Calculated properties

Calculations on the aqueous cleavage of the Si-N bond of SiH(NH2)2-NHSiH3 (a cluster model of hydrogen-rich nitride or polysilazane) by HF (3 further explicit waters, etchant at 1 mol/L, associative path) with ωB97M-V/SMD//B3LYP-D4 (remark: this method missed its lab check; probably overstates the barrier, as another protonated group would leave first; ωB97M-V's Si-N barriers are far below those from measured etch rates) yield a Gibbs free energy barrier at 25 °C (largest rise from the reactants or any preceding minimum) of 65.7 kJ mol⁻¹ and a log10 of the pseudo-first-order Eyring rate constant per bond in s⁻¹ at 25 °C and 1 mol/L etchant of 1.3. With ωB97M-V/SMD//B3LYP-D4, we obtain for the aqueous Y(OH)2(H2O)-OY(OH)2(H2O) + HF2⁻ reaction (Y–O cleavage, Y2O3 cluster model) (3 added explicit waters, c(etchant) = 1 mol/L, via initial addition of the new group to the metal) (remark: this method missed its lab check; the metal has fewer neighbors than in many solids, so may react far more easily than its film; the metal may hold too few waters; ωB97M-V's barriers on metals are below measured ones; forms with a further bridge, which can be much lower, were left out) a Gibbs free energy barrier at 25 °C (largest rise from the reactants or any preceding minimum) of 44.8 kJ mol⁻¹ and a log10 of the pseudo-first-order Eyring rate constant per bond in s⁻¹ at 25 °C and 1 mol/L etchant of 4.9. With LC-ωPBE-D3(BJ)/SMD//B3LYP-D4, we obtain for Si-Si bond scission (Si cluster model: SiH2(SiH3)-SiH3, etchant: 2 × HF, solvent: water) (1 M pre-complexed etchant, +3 explicit H2O, direct reaction, no adduct formed) (remark: this method missed its lab check) a Gibbs free energy barrier at 25 °C (largest rise from the reactants or any preceding minimum) of 135.2 kJ mol⁻¹ and a log10 k (Eyring, per bond, k in s⁻¹, 25 °C, 1 M preassociated etchant) of -10.9. Calculations on the aqueous Zr(OH)2F-OZr(OH)3 + HF2⁻ reaction (Zr–O cleavage, ZrO2 cluster model) (3 added explicit waters, c(etchant) = 1 mol/L, via initial addition of the new group to the metal) with r2SCAN-D4/SMD//B3LYP-D4 (remark: this method missed its lab check; the metal has fewer neighbors than in many solids, so may react far more easily than its film; the metal may hold too few waters; ωB97M-V's barriers on metals are below measured ones; forms with a further bridge, which can be much lower, were left out) yield a Gibbs free energy barrier at 25 °C (largest rise from the reactants or any preceding minimum) of 52.7 kJ mol⁻¹ and a log10 of the pseudo-first-order Eyring rate constant per bond in s⁻¹ at 25 °C and 1 mol/L etchant of 3.6. Calculations on Ti–N bond scission by H2SO4(aq) in the Ti(OH)3-NHTi(OH)3 cluster model of an oxidized Ti nitride surface (explicit solvation by 3 extra waters, 1 molar etchant in preassociated form, bond from metal to entering group formed first) with ωB97M-V/C-PCM//B3LYP-D4 (remark: this method missed its lab check; rough, as its top isn't a saddle; the metal has fewer neighbors than in many solids, so may react far more easily than its film; the metal may hold too few waters; ωB97M-V's barriers on metals are below measured ones; forms with a further bridge, which can be much lower, were left out) yield a Gibbs free energy barrier at 25 °C (largest rise from the reactants or any preceding minimum) of 47.2 kJ mol⁻¹ and a log10 k (Eyring, per bond, k in s⁻¹, 25 °C, 1 M preassociated etchant) of 4.5. With r2SCAN-D4/SMD//B3LYP-D4, we obtain for Ge-Ge bond cleavage in GeH2(OH)-GeH3 (a cluster model of germanium) by HF2⁻ in aqueous solution (explicit solvation by 3 extra waters, 1 molar etchant, direct channel, not via an adduct) (remark: this method missed its lab check; the vibrations don't confirm a saddle; ωB97M-V's barriers for Ge and SiGe are far above those from measured etch rates) a Gibbs free energy barrier at 25 °C (largest rise from the reactants or any preceding minimum) of 119.2 kJ mol⁻¹ and a log10 of the pseudo-first-order Eyring rate constant per bond in s⁻¹ at 25 °C and 1 mol/L etchant of -8.1. With LC-ωPBE-D3(BJ)/SMD//B3LYP-D4, we obtain for the aqueous cleavage of the Sn-O bond of Sn(OH)3-OSn(OH)3 (a cluster model of SnO2) by HF (2 further explicit waters, etchant at 1 mol/L, a path on which the metal first binds the new group) (remark: this method missed its lab check; the metal has fewer neighbors than in many solids, so may react far more easily than its film; the metal may hold too few waters; ωB97M-V's barriers on metals are below measured ones; forms with a further bridge, which can be much lower, were left out) a Gibbs free energy barrier at 25 °C (largest rise from the reactants or any preceding minimum) of 42.9 kJ mol⁻¹ and a log10 of the pseudo-first-order Eyring rate constant per bond in s⁻¹ at 25 °C and 1 mol/L etchant of 5.3. Calculations on Si–O bond breaking by HF2⁻(aq) in the Si(OH)3-OB(OH)2 cluster model of borosilicate glass (plus 3 explicit H2O, etchant conc. 1 M, proceeding associatively) with PBE0-D3(BJ)/SMD//B3LYP-D4 (remark: this method missed its lab check) yield a Gibbs free energy barrier at 25 °C (largest rise from the reactants or any preceding minimum) of 39.6 kJ mol⁻¹ and a log10 of the pseudo-first-order Eyring rate constant per bond in s⁻¹ at 25 °C and 1 mol/L etchant of 5.9. Calculations on the aqueous cleavage of the Ga-O bond of Ga(OH)2(H2O)-OSn(OH)3 (a cluster model of an oxide of In, Ga, Zn or Sn, such as IGZO or ITO) by oxalic acid (3 added explicit waters, c(etchant) = 1 mol/L, via initial addition of the new group to the metal) with LC-ωPBE-D3(BJ)/SMD//B3LYP-D4 (remark: this method missed its lab check; the metal has fewer neighbors than in many solids, so may react far more easily than its film; the metal may hold too few waters; ωB97M-V's barriers on metals are below measured ones; forms with a further bridge, which can be much lower, were left out) yield a Gibbs free energy barrier at 25 °C (largest rise from the reactants or any preceding minimum) of 62.8 kJ mol⁻¹ and a log10 of the pseudo-first-order Eyring rate constant per bond in s⁻¹ at 25 °C and 1 mol/L etchant of 1.8. With ωB97M-V/SMD//B3LYP-D4, we obtain for aqueous Si-N scission of SiF3-NHSiH3 (SiN cluster model) by 2 HF (with 3 extra water molecules treated explicitly, 1 mol L⁻¹ preassembled etchant, via an associative pathway) (remark: this method missed its lab check; rough, as its top isn't a saddle; ωB97M-V's Si-N barriers are far below those from measured etch rates) a Gibbs free energy barrier at 25 °C (largest rise from the reactants or any preceding minimum) of 42.7 kJ mol⁻¹ and a log10 k (Eyring, per bond, k in s⁻¹, 25 °C, 1 M preassociated etchant) of 5.3. With PBE0-D3(BJ)/SMD//B3LYP-D4, we obtain for the reaction of the F⁻ anion with the silicon nitride model compound Si(NH2)(OH)2-NH2 to break the Si–N bond under aqueous conditions (plus 3 explicit H2O, etchant conc. 1 M, proceeding associatively) (remark: this method missed its lab check; ωB97M-V's Si-N barriers are far below those from measured etch rates) a Gibbs free energy barrier at 25 °C (largest rise from the reactants or any preceding minimum) of 58.7 kJ mol⁻¹ and a log10 of the pseudo-first-order Eyring rate constant per bond in s⁻¹ at 25 °C and 1 mol/L etchant of 2.5. Calculations on the SiF3-NHSiH3 + NH3 reaction in water (Si–N bond breaking, silicon nitride cluster model) (plus 3 explicit H2O, etchant conc. 1 M, proceeding associatively) with r2SCAN-D4/SMD//B3LYP-D4 (remark: this method missed its lab check; ωB97M-V's Si-N barriers are far below those from measured etch rates) yield a Gibbs free energy barrier at 25 °C (largest rise from the reactants or any preceding minimum) of 53.1 kJ mol⁻¹ and a log10 of the pseudo-first-order Eyring rate constant per bond in s⁻¹ at 25 °C and 1 mol/L etchant of 3.5. With r2SCAN-D4/SMD//B3LYP-D4, we obtain for Si–O bond cleavage by HF in the low-k organosilicate cluster model Si(CH3)(OH)2-OSi(OH)3 in aqueous solution (plus 3 explicit H2O, etchant conc. 1 M, proceeding associatively) (remark: this method missed its lab check) a Gibbs free energy barrier at 25 °C (largest rise from the reactants or any preceding minimum) of 64.4 kJ mol⁻¹ and a log10 of the pseudo-first-order Eyring rate constant per bond in s⁻¹ at 25 °C and 1 mol/L etchant of 1.5. Calculations on water attack facilitated by H2SO4(aq) on the SiN_x model cluster Si(NH2)2(OH)-NHSiH3 with rupture of the Si–N bond (reactants plus 3 explicit H2O, preformed etchant complex conc. 1 M, associative mechanism, alt. to lowest path found) with ωB97M-V/SMD//B3LYP-D4 (remark: this method missed its lab check; ωB97M-V's Si-N barriers are far below those from measured etch rates) yield a Gibbs free energy barrier at 25 °C (largest rise from the reactants or any preceding minimum) of 45.4 kJ mol⁻¹. With DLPNO-CCSD(T)/CBS//B3LYP-D4 plus ωB97M-V/SMD solvation, we obtain for the oxidation of the Si–Si bond in the silicon cluster model SiH2(OH)-SiH2SiH3 by HO2⁻ in aqueous solution (1 M etchant, +3 explicit H2O, multi-step oxidation) (remark: this method missed its lab check) a Gibbs free energy barrier at 25 °C (largest rise from the reactants or any preceding minimum) of 28.0 kJ mol⁻¹ and a log10 of the pseudo-first-order Eyring rate constant per bond in s⁻¹ at 25 °C and 1 mol/L etchant of 7.9. Calculations on the SiF3-N(SiH3)2 + H3PO4 reaction in water (Si–N bond breaking, silicon nitride cluster model) (plus 3 explicit H2O, etchant conc. 1 M, proceeding associatively) with ωB97M-V/SMD//B3LYP-D4 (remark: this method missed its lab check; ωB97M-V's Si-N barriers are far below those from measured etch rates) yield a Gibbs free energy barrier at 25 °C (largest rise from the reactants or any preceding minimum) of 44.0 kJ mol⁻¹, a log10 of the pseudo-first-order Eyring rate constant per bond in s⁻¹ at 25 °C and 1 mol/L etchant of 5.1 and a log k2 (Eyring, per bond, k2 in M⁻¹ s⁻¹, 25 °C, infinite dilution) of 5.1.